Computed values

According to transition-state theory on rev-vdW-DF2//r2SCAN+rVV10, the reaction Mo(C6H6)* + H2 → MoH(C6H6)* + H* (with that H on an atom that held the fragment, with further changes of bonds) on amorphous Si3N4 with 4.3 NH2 and 4.3 NH per nm², carrying the product of Mo(C6H6)2 → Mo(C6H6)* + C6H6 (surface cell area 1.16 nm², p = 10 Pa) (remark: not checked against measurements; a lower path may exist; includes a rearrangement of the surface; its edge-sharing tetrahedra may be unusually reactive; one patch of a glass that a learned potential made; the adsorbed molecule has a nearly broken bond; the precursor's own reaction is doubtful; the slab has a lower form) has a Arrhenius activation energy of the reaction from the adsorbed state (250 °C) of 1.23 eV, a log10 of the rate constant of the reaction from the adsorbed state in s⁻¹ (250 °C) of 1.1 and a log10 of the forward rate per site in s⁻¹, ignoring the reverse reaction (250 °C) of -9.0.

According to transition-state theory on HSE06-D3(BJ)//r2SCAN+rVV10, the reaction O-H* + Mo(C6H6)2 → O-Mo(C6H6)(C6H6·H)* at a full inhibitor layer of (dimethylamino)trimethylsilane (bound by SiMe3(NMe2) + H* → SiC3H9* + C2H7N; 2.8 per nm²), less one molecule per cell, on amorphous SiO2 with 4.1 OH/nm² (surface cell area 1.45 nm², p = 10 Pa) (remark: not checked against measurements; one patch of a glass that a learned potential made; the slab has a lower form; with estimated vibrations) has a Arrhenius activation energy of the reaction from the adsorbed state (250 °C) of 2.26 eV, a log10 of the rate constant of the reaction from the adsorbed state in s⁻¹ (250 °C) of -9.8 and a log10 of the reverse rate constant in s⁻¹ (250 °C) of 1.4.